{"compound": "Ba2SnAs2", "space_group": "No. 127", "method": "r2SCAN+rVV10", "unscreened Drude plasma energy [eV]": 2.55, "smallest eigenvalue of the unscreened plasma frequency tensor [eV]": 2.29, "lowest plasmon energy [eV]": 1.31, "optical transparency window width ΔE above the plasmon [eV]": 0.00, "α_s (opaque sample) [%]": 56, "T_vis of a 10 nm film [%]": 31}